orthorhombic rhodium phosphate (RhPO4) [Imma]
functional: r²SCAN
bulk elastic modulus: 125 GPa

rhombohedral LiNdSe2 [R-3m]
functional: r²SCAN+rVV10
bulk elastic modulus: 43 GPa

Mg2GeSiN4 [Pc]
functional: r²SCAN+rVV10
bulk elastic modulus: 176 GPa

tetragonal ClGe2SY2 [P4/nmm]
functional: r²SCAN+rVV10
bulk elastic modulus: 80 GPa

trigonal LiMgScTe3 [P-31m]
functional: r²SCAN+rVV10
bulk elastic modulus: 47 GPa

tetragonal C5HfNb4 [I4/mmm]
functional: GGA-PBEsol
bulk elastic modulus: 306 GPa

cubic AlCo2Pa [Fm-3m]
functional: r²SCAN
bulk elastic modulus: 144 GPa

HfZrNi6 [P63/mmc]
functional: r²SCAN
bulk elastic modulus: 195 GPa

Ti12Mo4N15 [I4/mmm]
functional: r²SCAN
bulk elastic modulus: 308 GPa

monoclinic Ag14FPt8 [P2/m]
functional: r²SCAN
bulk elastic modulus: 141 GPa

monoclinic Li2SnTe3 [C2/m]
functional: r²SCAN+rVV10
bulk elastic modulus: 28 GPa

tetragonal BeGe3HfSeZr [P4/nmm]
functional: r²SCAN
bulk elastic modulus: 118 GPa

rhombohedral MoO6Sr3 [R-3]
functional: r²SCAN
bulk elastic modulus: 102 GPa

VO2F [P212121]
functional: r²SCAN+rVV10
bulk elastic modulus: 44 GPa

HfZr3SnB2N2 [P63mc]
functional: GGA-PBEsol
bulk elastic modulus: 200 GPa

monoclinic Cr3Nb9S16 [P21]
functional: r²SCAN
bulk elastic modulus: 97 GPa